Simulation summary

- amorphous mixed oxide of indium, gallium and zinc in the atomic proportions 3:1:1, O atom (of a hydroxyl; neighbours In at 2.17 Å (which has 6 O), In at 2.23 Å (5 O); H at 0.986 Å; 0.99 Å from the defect) at interstitial H (charge -1; as a hydroxyl; nearest metals In at 2.7 Å, In at 2.7 Å, In at 2.7 Å, In at 2.8 Å and Ga at 3.1 Å): r2SCAN ΔSCF (remark: a learned potential made the glass; metals trap two of the electrons, and in HSE06 such forms are almost never as stable as charge +1; includes a lasting rearrangement of the glass; without the cell's charged background, about 0.2 eV higher per unit of positive charge) O 1s XPS binding energy shift vs. the mean over O atoms in the defect-free film 0.78 eV
- amorphous Al2O3 on amorphous In3GaZn2O8, O atom (bonded to 1 S at 1.61 Å, 1 Al at 1.93 Å and 1 In at 2.35 Å; bonded to the added S; 1.8 Å into the amorphous In3GaZn2O8 from the interface) at an O vacancy with added S (charge +6; 1.1 Å into the amorphous In3GaZn2O8 from the interface) in a stack: HSE06 ΔSCF (remark: atoms' shifts narrowly missed their lab check; one small model of the interface; includes a wider rearrangement of the stack; an unsure alignment; atoms move off their sites; the passivant doesn't stay bonded at the defect) O 1s core-level shift (CLS) referenced to the same atom in the defect-free cell 4.98 eV
- silicon (100) surface in the 2×1 reconstruction with one hydrogen atom bonded to each dimer atom, O atom (in C5H6F3O2; bonded to H and C; donating an H bond to O) of reacted trifluoroacetylacetone (enol) (turned into C5H6F3O2 (with H from the slab, on Si)), surface coverage 0.85 nm⁻²: r2SCAN ΔSCF on r2SCAN+rVV10 geometries (remark: not checked against measurements; other products may be lower) core-level O 1s binding-energy shift (relative to O bonded to H and C in gaseous Htfac) -1.95 eV, initial-state part of the O 1s shift (relative to O bonded to H and C in gaseous Htfac) -0.89 eV, final-state (screening) part of the O 1s shift (relative to O bonded to H and C in gaseous Htfac) -1.06 eV
- GaN(10-10) (clean surface), O atom (bonded to 2 O) of intact adsorbed O3, surface coverage 1.01 nm⁻²: r2SCAN ΔSCF on r2SCAN+rVV10 geometries (remark: not checked against measurements; at best metastable, as a reacted form is lower; less sure, as electrons probably drifted into a level that the hole pulls down) O 1s XPS binding-energy shift relative to O bonded to 2 O in O3 gas -8.99 eV, final-state effect on the O 1s binding-energy shift with respect to O bonded to 2 O in gaseous O3 -3.42 eV
- a-Al2O3-coated a-InGaZn4O7, O atom (bonded to 3 In at 2.07 to 2.15 Å; 2.4 Å from the defect's centre; 2.6 Å into the amorphous InGaZn4O7 from the interface) at an O vacancy (charge 0; 1.4 Å into the amorphous InGaZn4O7 from the interface) in a stack: HSE06 ΔSCF (remark: atoms' shifts narrowly missed their lab check; one small model of the interface) O 1s core-level shift (CLS) referenced to the same atom in the defect-free cell 0.12 eV
- SiO2 on Si(111) (model 2), O atom (bonded to 2 Si at 1.60 to 1.62 Å with an angle of 159°; 3.9 Å from the defect's centre; 1.9 Å into the amorphous SiO2 from the interface) at a Si dangling bond (backed by three Si, a centre of the Pb family) (charge -1; 0.6 Å into the Si from the interface) in a stack: r2SCAN ΔSCF on HSE06 geometries (remark: atoms' shifts narrowly missed their lab check; one small model of the interface) O 1s binding energy shift relative to the average inside the defect-free amorphous SiO2 -0.94 eV
- bare Mo(110) surface, O atom (bonded to C; one of 2 alike) of intact adsorbed dicobalt hexacarbonyl tert-butylacetylene, surface coverage 0.65 nm⁻²: PBEsol ΔSCF on r2SCAN+rVV10 geometries (remark: not checked against measurements; partly dissociated, with a bond stretched by over 18%; a charge-transfer final state, so the main line may lie higher) ΔEB(O 1s) + Φ(adsorbate-free surface), relative to gaseous Co2(CO)6(HC≡CtBu), O bonded to C -2.18 eV
- amorphous In-Ga-Zn oxide (In:Ga:Zn = 3:2:1), O atom (of a hydroxyl; neighbours Ga at 1.96 Å (which has 5 O), In at 2.21 Å (5 O), In at 2.46 Å (6 O); H at 0.974 Å; 0.97 Å from the defect) at an O vacancy holding two H (charge +2; as one H on metal and a hydroxyl; the missing O was bonded to 2 In and 2 Ga; nearest metals Ga at 1.7 Å, In at 2.3 Å, In at 2.4 Å, Ga at 2.6 Å and In at 3.5 Å): HSE06 ΔSCF on r2SCAN geometries (remark: a learned potential made the glass; without the cell's charged background, about 0.2 eV higher per unit of positive charge) O 1s XPS binding energy shift vs. the mean over O atoms in the defect-free film 1.52 eV
- amorphous mixed oxide of indium, gallium and zinc in the atomic proportions 1:4:1, O atom (neighbours Ga at 1.83 Å (which has 4 O), Ga at 1.96 Å (4 O), Zn at 1.98 Å (4 O); 2.56 Å from the defect) at an O vacancy holding one H (charge +1; as H on metal; the missing O was bonded to 2 Ga and 1 Zn; nearest metals Zn at 1.6 Å, Ga at 1.7 Å, Ga at 3.1 Å, Ga at 3.1 Å and Ga at 3.3 Å): LAK ΔSCF on r2SCAN geometries (remark: not checked against measurements; a learned potential made the glass; without the cell's charged background, about 0.2 eV higher per unit of positive charge) O 1s XPS binding energy shift vs. the mean over O atoms in the defect-free film -0.44 eV
- amorphous mixed oxide of indium, gallium and zinc in the atomic proportions 1:2:1, O atom (of a hydroxyl; neighbours Zn at 2.06 Å (which has 4 O), In at 2.20 Å (6 O), In at 2.32 Å (6 O); H at 0.983 Å; 0.98 Å from the defect) at interstitial H (charge +1; as a hydroxyl; nearest metals Zn at 2.4 Å, Ga at 2.4 Å, In at 2.6 Å, In at 2.6 Å and In at 2.7 Å): r2SCAN ΔSCF (remark: a learned potential made the glass; without the cell's charged background, about 0.2 eV higher per unit of positive charge) O 1s XPS binding energy shift vs. the mean over O atoms in the defect-free film 1.43 eV
- amorphous In-Ga oxide (In:Ga = 2:1), O atom (of a hydroxyl; neighbours Ga at 1.87 Å (which has 5 O), In at 2.16 Å (6 O); H at 0.994 Å; 0.99 Å from the defect) at interstitial H (charge -1; as a hydroxyl; nearest metals Ga at 2.4 Å, In at 2.6 Å, Ga at 2.8 Å, In at 3.0 Å and In at 3.1 Å): r2SCAN ΔSCF (remark: a learned potential made the glass; metals trap two of the electrons, and in HSE06 such forms are almost never as stable as charge +1; without the cell's charged background, about 0.2 eV higher per unit of positive charge) O 1s XPS binding energy shift vs. the mean over O atoms in the defect-free film 1.17 eV
- HfO2/SiO2 on Si(001), O atom (bonded to 2 Si at 1.60 to 1.68 Å with an angle of 146°; 2.5 Å from the defect's centre; at the Si/SiO2 interface at the channel's upper face) at interstitial H (charge +1; 0.9 Å into the Si from the Si/SiO2 interface at the channel's upper face) in a stack: r2SCAN ΔSCF on HSE06 geometries (remark: atoms' shifts narrowly missed their lab check; one small model of the interface) O 1s core-level shift (CLS) referenced to the same atom in the defect-free cell 0.94 eV
- amorphous SiO2 bearing 4.1 silicon-bound CH3 groups per square nanometer, O atom (in C12H28HfO4; bonded to C and Hf; one of 3 alike) of reacted Hf(OiPr)4 (split into C9H21HfO3 (on O) and C3H7O (on Si)), surface coverage 0.34 nm⁻²: r2SCAN ΔSCF on r2SCAN+rVV10 geometries (remark: not checked against measurements; one small patch, and a learned potential made the glass; other products may be lower) core-level O 1s binding-energy shift (relative to O bonded to C and Hf in gaseous Hf(OiPr)4) -0.34 eV, initial-state part of the O 1s shift (relative to O bonded to C and Hf in gaseous Hf(OiPr)4) 0.23 eV, final-state (screening) part of the O 1s shift (relative to O bonded to C and Hf in gaseous Hf(OiPr)4) -0.57 eV
- amorphous indium-gallium oxide (1:5 In:Ga), O atom (neighbours Ga at 1.86 Å (which has 4 O), Ga at 1.89 Å (3 O), In at 2.13 Å (6 O); 2.42 Å from the defect) at an O vacancy holding one H (charge -1; as H on metal; the missing O was bonded to 1 In and 2 Ga; nearest metals Ga at 1.4 Å, Ga at 1.6 Å, In at 2.4 Å, Ga at 2.9 Å and Ga at 3.4 Å): r2SCAN ΔSCF (remark: not checked against measurements; a learned potential made the glass; metals trap two of the electrons, and in HSE06 such forms are almost never as stable as charge +1; without the cell's charged background, about 0.2 eV higher per unit of positive charge) O 1s XPS binding energy shift vs. the mean over O atoms in the defect-free film -0.72 eV
- 1L MoS2 covered by amorphous Al2O3, O atom (bonded to 2 Al at 1.70 to 1.71 Å with an angle of 111°; 0.0 Å from the defect's centre; 1.6 Å into the amorphous Al2O3 from the interface) at an O dangling bond (backed by two Al) (charge -1; 1.6 Å into the amorphous Al2O3 from the interface) in a stack: r2SCAN ΔSCF on HSE06+D3(BJ) geometries (remark: atoms' shifts narrowly missed their lab check; one small model of the interface) O 1s core-level shift (CLS) referenced to the same atom in the defect-free cell -4.25 eV
- monoclinic ZrO2, Mg_Zr–Ti_Zr, charge 0, atom: O with 1 O at 1.50 Å, 1 Mg at 2.04 Å and 1 Zr at 2.22 Å, 2.0 Å from the defect: HSE06 ΔSCF on r2SCAN geometries (remark: such values missed their lab check) O 1s XPS chemical shift vs. the equivalent site in the defect-free crystal 2.37 eV, O 1s XPS chemical shift vs. the mean of all oxygen sites in the defect-free crystal 2.12 eV
- heterostructure of Al2O3 on 4H-SiC with (0001) substrate orientation, O atom (bonded to 1 C at 1.45 Å and 1 Al at 1.76 Å with an angle of 138°; 2.4 Å from the defect's centre; 0.6 Å into the amorphous Al2O3 from the interface at the C face (000-1) of 4H-SiC) at an O vacancy (charge 0; 1.8 Å into the amorphous Al2O3 from the interface at the C face (000-1) of 4H-SiC) in a stack: HSE06 ΔSCF (remark: atoms' shifts narrowly missed their lab check; one small model of the interface) O 1s core-level shift (CLS) referenced to the same atom in the defect-free cell 0.21 eV
- amorphous In-Ga-Zn oxide (In:Ga:Zn = 1:3:6), O atom (neighbours Zn at 1.93 Å (which has 2 O), Zn at 1.95 Å (4 O), Zn at 1.98 Å (4 O), Zn at 2.04 Å (4 O); 2.88 Å from the defect) at an O vacancy holding one H (charge -1; as H on metal; the missing O was bonded to 1 Ga and 3 Zn; nearest metals Zn at 1.5 Å, Ga at 1.7 Å, Zn at 2.0 Å, Zn at 2.3 Å and Ga at 3.4 Å): r2SCAN ΔSCF (remark: not checked against measurements; a learned potential made the glass; metals trap two of the electrons, and in HSE06 such forms are almost never as stable as charge +1; without the cell's charged background, about 0.2 eV higher per unit of positive charge) O 1s XPS binding energy shift vs. the mean over O atoms in the defect-free film -0.92 eV
- amorphous In-Ga-Zn oxide (In:Ga:Zn = 4:1:1), O atom (neighbours In at 2.02 Å (which has 5 O), In at 2.13 Å (5 O), In at 2.15 Å (5 O); 3.08 Å from the defect) at interstitial H (charge -1; as H on metal; nearest metals Zn at 1.8 Å, In at 1.8 Å, Zn at 3.2 Å, Ga at 3.4 Å and Ga at 3.7 Å): r2SCAN ΔSCF (remark: not checked against measurements; a learned potential made the glass; usually not the lowest form at this charge; includes a lasting rearrangement of the glass; without the cell's charged background, about 0.2 eV higher per unit of positive charge) O 1s XPS binding energy shift vs. the mean over O atoms in the defect-free film -0.58 eV
- Hf0.5Zr0.5O2/SiO2 on a (001)-oriented silicon substrate, O atom (bonded to 3 Zr at 2.02 to 2.45 Å and 1 Hf at 2.22 Å; 2.3 Å from the defect's centre; 2.7 Å into the amorphous Hf0.5Zr0.5O2 from the SiO2/Hf0.5Zr0.5O2 interface nearest the channel's lower face) at an O vacancy (charge +2; 0.9 Å into the amorphous Hf0.5Zr0.5O2 from the SiO2/Hf0.5Zr0.5O2 interface nearest the channel's lower face) in a stack: PBEsol ΔSCF on HSE06 geometries (remark: atoms' shifts narrowly missed their lab check; one small model of the interface; includes a wider rearrangement of the stack; atoms move off their sites; a final state kept from drawing electrons into an empty level; includes this model's interface dipole) ΔEB(O 1s) relative to the average inside the defect-free amorphous SiO2 on the upper channel surface -0.95 eV, ΔEIS(O 1s) relative to the mean line in defect-free amorphous SiO2 on the channel's upper face 0.50 eV, final-state (screening) part of the O 1s shift relative to the mean line inside the amorphous SiO2 on the channel's upper face without the defect -1.45 eV
- heterostructure of SiO2 on 4H-SiC with (1-100) substrate orientation, O atom (bonded to 1 C at 1.45 Å and 1 Si at 1.64 Å with an angle of 124°; 3.1 Å from the defect's centre; 1.1 Å into the amorphous SiO2 from the interface) at interstitial H (charge 0; spin moment 1 μB; 0.1 Å into the 4H-SiC from the interface) in a stack: r2SCAN ΔSCF on HSE06 geometries (remark: atoms' shifts narrowly missed their lab check; one small model of the interface; the mean of any spin-split line) O 1s binding energy shift relative to the average inside the defect-free amorphous SiO2 -0.51 eV
- monoclinic HfO2 (space group P21/c), Nb on Hf's site next to Si on Hf's site, charge +1, atom: O with 1 Si at 1.70 Å and 3 Hf at 2.38 to 2.79 Å, 1.7 Å from the defect: r2SCAN ΔSCF (remark: such values missed their lab check) O 1s XPS chemical shift vs. the equivalent site in the defect-free crystal 0.58 eV, O 1s XPS chemical shift vs. the mean of all oxygen sites in the defect-free crystal 0.82 eV, initial-state contribution to the O 1s core-level shift relative to the same site in the perfect crystal 0.45 eV, final-state contribution to the O 1s core-level shift relative to the same site in the perfect crystal 0.13 eV
- amorphous InGaZnO4 generated with a cooling rate of 270 K/ps, O atom (of a hydroxyl; neighbours Zn at 1.97 Å (which has 4 O), Zn at 2.06 Å (4 O), Ga at 2.10 Å (5 O); H at 0.984 Å; 0.98 Å from the defect) at interstitial H (charge +1; as a hydroxyl; nearest metals Zn at 2.3 Å, Zn at 2.5 Å, Ga at 2.7 Å, Ga at 3.0 Å and In at 3.0 Å): r2SCAN ΔSCF (remark: a learned potential made the glass; without the cell's charged background, about 0.2 eV higher per unit of positive charge) O 1s XPS binding energy shift vs. the mean over O atoms in the defect-free film 1.49 eV
- amorphous mixed oxide of indium, gallium and zinc in the atomic proportions 2:1:3, O atom (neighbours Ga at 1.84 Å (which has 4 O), Zn at 1.87 Å (4 O), In at 2.19 Å (6 O); 2.65 Å from the defect) at an O vacancy (charge +2; the missing O was bonded to 2 In and 1 Zn; nearest metals In at 2.3 Å, In at 2.5 Å, Zn at 2.8 Å, Ga at 2.9 Å and Ga at 3.0 Å): HSE06 ΔSCF on r2SCAN geometries (remark: not checked against measurements; a learned potential made the glass; without the cell's charged background, about 0.2 eV higher per unit of positive charge) O 1s XPS binding energy shift vs. the mean over O atoms in the defect-free film 0.35 eV